First-principles data

Crystal, System, Theory, Remark, Result
clean AlN(10-10) surface, "surface Al atom (bonded to 3 N, and to C of the adsorbate; 0.1 Å above the adsorbate-free surface's top heavy atom) beside the adsorbed product of the step ZnEt2 → ZnEt* + Et*, coverage 1.08 per nm²", r2SCAN ΔSCF on r2SCAN+rVV10 geometries, "its lab check passed, but had no case like this; the product may have lower forms", "ΔBE(Al 2p3/2) vs. the substrate peak 0.00 eV; Al 2p3/2 core-level shift excluding final-state screening, relative to the same line of the substrate -0.10 eV; relaxation contribution to the Al 2p3/2 chemical shift with respect to the substrate peak 0.10 eV"
a-HfO2 (6.7 OH/nm²), "Al atom (in C4H10AlO; bonded to O and C, and to 2 O of the surface) of the adsorbed product of the step O-H* + AlMe2(OiPr) → O-AlMe(OiPr)* + CH4, coverage 0.84 per nm²", r2SCAN ΔSCF on r2SCAN+rVV10 geometries, "not checked against measurements; one small patch, and a learned potential made the glass; the product may have lower forms", Al 2p3/2 core-level shift relative to Al bonded to O and 2 C in gas-phase AlMe2(OiPr) -1.48 eV; initial-state part of the Al 2p3/2 shift (relative to Al bonded to O and 2 C in gaseous AlMe2(OiPr)) -0.39 eV; screening (final-state) part of the Al 2p3/2 binding-energy shift vs. Al bonded to O and 2 C in gas-phase dimethylaluminum isopropoxide -1.09 eV
amorphous SiO2 with 4.1 OH per nm², "Al atom (in AlBr; bonded to Br, and to 3 O of the surface) of the adsorbed product of the step O-H* + O-AlBr2* → (O)2AlBr* + HBr (earlier: AlBr3 monomer binds at O-H and loses Br as HBr), coverage 0.69 per nm²", r2SCAN ΔSCF on r2SCAN+rVV10 geometries, "not checked against measurements; one small patch, and a learned potential made the glass; the surface is metastable, as it has a lower form; the product may have lower forms", "XPS chemical shift of Al 2p3/2 vs. Al bonded to 3 Br in AlBr3(g) -1.37 eV; Al 2p3/2 initial-state shift vs. Al bound to 3 Br in AlBr3(g) -1.20 eV; Al 2p3/2 core-level shift minus its initial-state part, relative to Al bonded to 3 Br in gas-phase AlBr3 -0.17 eV"
bare α-Al2O3(0001), "surface Al atom (bonded to 3 O, and to Se of the adsorbate; 0.3 Å above the adsorbate-free surface's top heavy atom) beside intact adsorbed H2Se, coverage 0.73 per nm²", PBEsol ΔSCF on r2SCAN+rVV10 geometries, "its lab check passed, but had no case like this; at best metastable, as a reacted form is lower", ΔBE(Al 2p3/2) vs. the substrate peak -0.06 eV